Simulation summary

HSE06 on r2SCAN geometries predicts that an O atom (bonded to 1 Ga and 3 Zn; 3.36 Å from the defect) at an O vacancy (charge 0; the missing O was bonded to 1 In, 1 Ga and 1 Zn; nearest metals Ga at 1.6 Å, In at 1.6 Å, Zn at 2.0 Å, In at 3.3 Å and Zn at 3.4 Å) in amorphous phase of In-Ga-Zn-O with 2:1:2 cation stoichiometry (remark: such values missed their lab check; a learned potential made the glass) has a quadrupole coupling C_Q of ¹⁷O of 3.23 MHz.
ωB97X-D3(BJ) gives the transition state of the gas-phase protolysis Mo(CH2CHCH2)4 + HCOOH → Mo(CH2CHCH2)3(HCOO) + CH3CHCH2 (singlet path) a Mo-C distance (breaking bond) of 2.54 Å, a Mo-C Mayer bond order (breaking bond) of 0.55, a H-O distance (breaking bond) of 1.22 Å, a H-O Mayer bond order (breaking bond) of 0.49, a Mo-O distance (forming bond) of 2.26 Å and a Mo-O Mayer bond order (forming bond) of 0.33.
HSE06 ΔSCF on r2SCAN+rVV10 geometries gives an O atom (bonded to N of the surface) of reacted O3 (split into OH (with H from the slab, on Si), O (on Si) and O (on N)) on β-Si3N4(0001) with 6.0 Si-H and 6.0 NH per nm² (coverage 0.67 per nm²) (remark: its lab check passed, but had no case like this; other products may be lower; less sure, as electrons probably drifted into a level that the hole pulls down) a core-level O 1s binding energy (from the vacuum level of the adsorbate-free surface, calibrated to one measured line) of 537.21 eV.
r2SCAN with a full core hole predicts that a hydroxyl's O at interstitial H (charge +1) in a-InGaZnO4 (low density, 5.53 g/cc) (remark: such values missed their lab check; a learned potential made the glass; some sites aren't minima in HSE06; some sites include a lasting rearrangement of the glass) has a shift of the centroid of the O K-edge absorption (relative to the same atom without the defect, mean over 37 sites) of 0.87 eV, a shift of the centroid of the O K-edge absorption (relative to the same atom without the defect, lowest of 37 sites) of 0.48 eV, a shift of the centroid of the O K-edge absorption (relative to the same atom without the defect, highest of 37 sites) of 1.31 eV, a scatter (1σ) of the shift of the centroid of the O K-edge absorption (over 37 sites) of 0.20 eV, a shift of the centroid of the O K-edge absorption (relative to the same atom without the defect, mean over the 7 sites where it's bonded to 1 Ga and 2 Zn) of 0.71 eV and a shift of the centroid of the O K-edge absorption (relative to the same atom without the defect, mean over the 6 sites where it's bonded to 2 In) of 0.94 eV.
r²SCAN predicts that vacancy-assisted beryllium migration in ruthenium monosilicide (RuSi) (Pm-3m) (on Si's site, paired with a vacancy of Si) has a Bader charge of Be (in the lowest state) of 1.57 e, a magnetic moment of Be (in the lowest state) of 0 μB, a relaxation volume (in the lowest state) of -9.9 Å³, a shortest Be-Ru distance (in the lowest state) of 2.51 Å and a shortest Be-Si distance (in the lowest state) of 2.84 Å.
r2SCAN+rVV10//rev-vdW-DF2 gives the reaction ScCp3* → ScCp2* + (Cp)* on Al/Sc-terminated Al3Sc(111) precovered with 2.5 (Cp) per nm² (2.03 nm² cell) (remark: the same calculation in rev-vdW-DF2 missed its lab check on clean surfaces' barriers; any barrier to entering the layer is left out; only an estimate, as no saddle converged) an energy of the transition state relative to the gas-phase reactant of -0.05 eV.
DD-RSH-CAM predicts that a selenium-on-fluorine substitution (Se_F) in rhombohedral aluminum fluoride (remark: this method missed its lab check) has a lowest stable charge of -1 e.
HSE06 on r2SCAN geometries gives an O atom (bonded to 1 In and 2 Ga at 1.84 to 2.15 Å) in amorphous In-Ga-Zn oxide (In:Ga:Zn = 3:2:1) (defect-free, quenched sample 8) (remark: such values missed their lab check; a learned potential made the glass) a quadrupole coupling C_Q of ¹⁷O of 5.72 MHz.
PBEsol on HSE06 geometries gives Tc incorporated on the Hf sublattice in monoclinic hafnium dioxide (#14) (charge +2, spin 1/2, about C1 symmetry, nucleus: Hf with 7 O at 2.04 to 2.25 Å, 3.42 Å from the atom with the most spin) (remark: hardly checked against measurements for such a metal; the isotropic part lacks core polarization) an isotropic ¹⁷⁷Hf hyperfine coupling a of 22.2 MHz and an axial ¹⁷⁷Hf hyperfine coupling b (A∥ = a + 2b) of 1.98 MHz.
rev-vdW-DF2 on r2SCAN+rVV10 geometries predicts that one Ar atom in CaMgSi2O6 in the amorphous state (at one cell's bottleneck, in a ring of 2 Mg, 4 Si and 6 O atoms, centred 1.27 Å from the nearest atom of the undisturbed glass, closest contact Ar to O 2.69 Å) (remark: not checked against measurements; a learned potential made the glass; bonds of the glass change; the top is approximate, as no saddle converged) has a barrier to permeation (highest point of the easiest path through the glass, relative to the free gas) of 2.23 eV and a barrier to diffusion (highest point of the easiest path through the glass, relative to the lowest site) of 1.79 eV.
r2SCAN with half a core hole predicts that an O atom (neighbours Ga at 1.87 Å (which has 4 O), Zn at 1.96 Å (4 O), Zn at 2.04 Å (5 O), Zn at 2.08 Å (4 O)) in amorphous phase of In-Ga-Zn-O with 5:1:3 cation stoichiometry (defect-free, quenched sample 5, 1 eV broadening, energy scale calibrated to ZnO's measured peak) (remark: such values missed their lab check; a learned potential made the glass) has an onset of the O K-edge absorption (where the cross-section reaches 0.25 Mb) of 532.82 eV, a centroid of the O K-edge absorption (over 528 to 548 eV) of 538.99 eV, a peak energy of the O K-edge absorption (1st of 2 peaks) of 535.3 eV and a peak energy of the O K-edge absorption (2nd of 2 peaks) of 544.8 eV.
ωB97M-V/SMD//B3LYP-D4 predicts that H3PO4-mediated Si–N bond cleavage in the Si(NHSiH3)(NH2)2-NH2 cluster model of SiN_x in water (3 further explicit waters, etchant at 1 mol/L, associative path) (remark: this method missed its lab check) has a Gibbs energy of the fourth intermediate relative to the separated reactants (adduct, 25 °C) of -50.8 kJ/mol and a Gibbs energy of the fifth intermediate relative to the separated reactants (adduct, 25 °C) of -103.7 kJ/mol.
r²SCAN predicts that a silver-on-zinc substitution neighboring hydrogen at an interstitial site (Ag_Zn–H_i) in zincblende zinc sulfide (charge 0, C3v symmetry, local vibrational mode: the 2nd highest of 4, a bend or wag of H across its bond to S, 2-fold degenerate) has a share of the mode's kinetic energy (on the defect's H) of 0.92 and a share of the mode's kinetic energy (on an S 1.37 Å from the defect's H) of 0.06.
PBE0-D3(BJ)/SMD//B3LYP-D4 gives the aqueous cleavage of the Si-N bond of SiF2-NH in the ring SiF2NH(SiH2NH)3 (a cluster model of silicon nitride) by acid hydrolysis with H3O⁺ (3 further explicit waters, etchant at 1 mol/L, associative path) (remark: this method missed its lab check; the change with temperature is unreliable; ωB97M-V's Si-N barriers are far below those from measured etch rates) a log10 of the Eyring rate per bond in s⁻¹ (80 °C, 1 mol/L of etchant) of 3.8 and a log10 of the Eyring rate per bond in s⁻¹ (160 °C, 1 mol/L of etchant) of 3.8.
ωB97M-V with measured sublimation enthalpies gives the reaction Mo(N(CH3)2)4(g) + 17/6 AlH3(N(CH3)3)(g) → Mo(s) + 17/6 AlH2(N(CH3)2)(g) + 17/6 N(CH3)3(g) + HN(CH3)2(g) + 3/4 H2(g) + 1/12 N2(g) + 1/3 CH4(g) (remark: this method missed its lab check) a reaction enthalpy at 298 K of -1.24 eV.
HSE06 on r2SCAN geometries predicts that an O atom (neighbours Zn at 1.88 Å (which has 3 O), Zn at 1.95 Å (4 O), Zn at 1.99 Å (4 O), Zn at 2.00 Å (4 O); 3.8 Å from the defect) at an O vacancy with one H 3.4 Å away (charge -1; as H on metal; the missing O was bonded to 3 In and 1 Zn; the metals nearest to the vacant site are In at 1.7 Å, Zn at 2.0 Å, Zn at 2.2 Å, Zn at 2.7 Å and Zn at 3.0 Å) in indium zinc oxide (amorphous, 1 In per 3 Zn) (remark: such values missed their lab check; a learned potential made the glass; it may ionize in a larger cell; metals trap two of the electrons, and in HSE06 such forms are almost never as stable as charge +1) has a quadrupole coupling C_Q of ¹⁷O of 3.44 MHz and a field-gradient asymmetry η of 0.13.